Computed values

Task: estimate the r2SCAN+rVV10 result for a 4-layer stack of BN in Ab Ba Ac Ca stacking (stacking sequence read from the bottom up, capital letters denote anions).
Answer: lattice constant (fixed at the monolayer value) 2.498 Å

Task: estimate the r2SCAN result for a N-on-Ga antisite defect in α-GaN (M_tot = 1 μ_B at q = +3, M_tot = 0 μ_B at q = +2) (remark: one charge would lose its carrier to a band; such values missed their lab check).
Answer: 1D effective phonon energy ħΩ, charge +3, +3/+2 CCD 33 meV, Franck–Condon energy EFC in final charge state +2, from the ground-state geometry of initial charge state +3 0.63 eV, HR factor, q = +2, starting at the q = +3 geometry 15, 1D effective phonon energy ħΩ, charge +2, +3/+2 CCD 36 meV and photoluminescence linewidth at 0 K for recombination of a conduction-band electron with the defect in charge state +3 0.41 eV

Q: What does r2SCAN give for wurtzite-structure GaN with 33.3% of its cation sites occupied by Dy (unstressed, disorder represented by a single Ga32Dy16N48 quasirandom cell) (remark: not checked against measurements)?
A: The kt^2 is 8.6 %.

Task: estimate the RPBE//rev-vdW-DF2 result for an adlayer of NH on Al-terminated Al3Ti(110) (1.4 nm² cell) (remark: not checked against measurements; lies above a mixture of thinner and denser layers in rev-vdW-DF2).
Answer: average formation energy per adsorbate with respect to NH3 and H2 gases, 6.4 adsorbates/nm² -0.39 eV, average formation energy per adsorbate with respect to NH3 and H2 gases, 8.6 adsorbates/nm² -0.32 eV and average formation energy per adsorbate with respect to NH3 and H2 gases, 10.7 adsorbates/nm² -0.29 eV

Task: estimate the LDA result for BaTiO3 with the perovskite structure (epitaxial (001) film, -3% in-plane biaxial strain, P4mm symmetry, axes apc ≤ bpc) (remark: not checked against measurements; the cell is polar, so this may be a frozen ferroelectric's response).
Answer: ionic polarization P_ion (nominal charges) 28.9 μC/cm2

Task: estimate the r2SCAN+rVV10 result for a 3-atom Cu cluster on TiN(111), with a full layer of O in the places of the next N, and H on one O in three (most stable configuration found, no reaction with the surface) (remark: this method missed its lab check; an idealized termination).
Answer: energy per atom above the bulk-metal reference 1.82 eV and E_bind per atom, free-atom reference (positive = stable) 2.31 eV

Q: What does r2SCAN+rVV10//rev-vdW-DF2 give for the conversion of adsorbed CH3CH and adsorbed oxygen into adsorbed CH2CH and adsorbed OH on Ni(111) (remark: not checked against measurements)?
A: The energy change of the surface reaction, each species adsorbed on its own is -0.09 eV.

Task: estimate the r2SCAN+rVV10//rev-vdW-DF2 result for the reaction Ru(tmm)(CO)3(g) + 2 O3(g) → Ru(s) + 2 CO2(g) + 5 CO(g) + 3 H2(g) (tmm: trimethylenemethane) (remark: this method missed its lab check, putting depositions too far uphill).
Answer: electronic energy of reaction -10.05 eV, reaction free energy at 200 °C with each gas at 1 bar -15.38 eV, reaction free energy at 300 °C with each gas at 1 bar -16.34 eV and reaction free energy at 400 °C with each gas at 1 bar -17.30 eV